Crystal  Space group  System  Method  Result
Co$_{3}$IrS$_{8}$Zn$_{2}$  P4$_{3}$32  (210) surface, no spin  r2SCAN meta-GGA  surface energy 1.18 J/m²
Al$_{2}$Pd$_{3}$S$_{6}$  Im-3m  -  HSE06 hybrid DFT  calculated least direct gap 0.96 eV
Ni3Cr4NbO12  P1  start: HSE06  DFT (HSE06)  band gap of the HSE06 run from which G0W0 starts 2.09 eV
TiSi2N4  Pbca  -  r2SCAN meta-GGA  energy of formation -1.25 eV per atom
CMgMn$_{2}$Sb  P4/mmm  -  r2SCAN meta-GGA  volume 15.4 Å³ per atom
MgSb5  P-3m1  -  r2SCAN+rVV10  volume 29.7 Å³ per atom
Mo$_{6}$NiTe$_{6}$  C2/m  -  r2SCAN+rVV10  energy of formation -0.21 eV per atom
La$_{2}$PuTh$_{2}$  I4/mmm  -  r2SCAN+rVV10  volume 31.6 Å³ per atom
Ga$_{2}$Ge$_{3}$In  P6/mmm  -  r2SCAN meta-GGA  volume 19.9 Å³ per atom
Fe$_{2}$LiN$_{2}$  P-4m2  -  r2SCAN meta-GGA  energy of formation -0.09 eV per atom
HfRu$_{2}$Se$_{6}$  Pnnm  -  r2SCAN+rVV10  density 7.76 g/cm³; cohesive energy 4.61 eV/atom; states at Fermi level 0.034 per eV per atom
Ag2NbSbO6  C2/m  (001) surface  r2SCAN meta-GGA  surface energy 0.63 J/m²